{"compound": "bond-breaking step that turns adsorbed SiCl2I into adsorbed SiCl2 plus iodine adatom on Si/Ti-terminated Ti5Si3(0001)", "method": "harmonic transition-state theory on optB88-vdW//rev-vdW-DF2", "remark": "the same calculation in rev-vdW-DF2 missed its lab check on barriers; the program warned about an electronic state", "log10 of the forward rate constant in s⁻¹ (200 °C)": 6.4, "log10 of the forward rate constant in s⁻¹ (300 °C)": 7.4, "log10 of the forward rate constant in s⁻¹ (400 °C)": 8.2, "log10 of the backward rate constant in s⁻¹ (300 °C, per site at unit coverages)": -5.4}
{"compound": "reaction Rh(CH2CHCHCH2)(Cp)* → Rh(Cp)* + CH2CHCHCH2* on Rh(211) precovered with 11.2 H per nm²", "system": "lateral cell area: 1.78 nm²", "method": "harmonic transition-state theory on optB88-vdW//rev-vdW-DF2", "remark": "the same calculation in rev-vdW-DF2 missed its lab check on clean surfaces' barriers; may be too fast, as any rise to the separated fragments isn't counted", "log10 of the forward rate constant in s⁻¹ (200 °C)": 13.0, "log10 of the forward rate constant in s⁻¹ (300 °C)": 13.1, "log10 of the forward rate constant in s⁻¹ (400 °C)": 13.1, "log10 of the reaction probability per collision from the gas (300 °C, if the layer doesn't block it)": 0.0}
{"compound": "reaction IrCp(CO)2* → IrCp(CO)* + CO* on Ir(100)", "method": "harmonic transition-state theory on optB88-vdW//rev-vdW-DF2", "remark": "the same calculation in rev-vdW-DF2 missed its lab check on barriers; an adsorbate's ring lies on the surface, and has nearly left its metal; it probably has a faster way to split; no saddle, as the path falls straight to the products", "log10 of the forward rate constant in s⁻¹ (200 °C)": 11.8, "log10 of the forward rate constant in s⁻¹ (300 °C)": 11.9, "log10 of the forward rate constant in s⁻¹ (400 °C)": 12.1, "log10 of the backward rate constant in s⁻¹ (300 °C, per site at unit coverages)": 7.4}
{"compound": "bond-breaking step that turns adsorbed AlH(CH3) into adsorbed Al(CH3) plus hydrogen adatom on Al/Ru-terminated RuAl(110)", "method": "harmonic transition-state theory on RPBE//rev-vdW-DF2", "log10 of the forward rate constant in s⁻¹ (200 °C)": 11.8, "log10 of the forward rate constant in s⁻¹ (300 °C)": 12.1, "log10 of the forward rate constant in s⁻¹ (400 °C)": 12.3}